HSE06+D3 predicts that CCl3F3Ge in C2/m (+3% uniaxial strain along [100]) has a largest F–ligand distance in the first coordination shell of 1.345 Å.

HSE06+D3 gives monoclinic Br2C4F6Te in C2/c (at 6 GPa) a largest F–ligand distance in the first coordination shell of 1.334 Å and a volume change of -25.86 %.

HSE06+D3 gives alpha-CF4 in C2/c (at 8 GPa) a largest F–ligand distance in the first coordination shell of 1.320 Å and a volume change of -27.98 %.

r2SCAN+D3(BJ) predicts that triclinic As2F12Zn in P-1 (at 6 GPa) has a largest F–ligand distance in the first coordination shell of 2.004 Å and a volume change of -11.63 %.

HSE06 gives orthorhombic cadmium fluoride (CdF2) in Pnma (+3% (010) biaxial strain) a largest F–ligand distance in the first coordination shell of 2.372 Å and a lattice strain perpendicular to the (010) planes of -2.244 %.

HSE06+D3 predicts that SiF4 in C2/c (-1% biaxial strain in the (001) plane) has a largest F–ligand distance in the first coordination shell of 1.564 Å and a lattice strain perpendicular to the (001) planes of 0.579 %.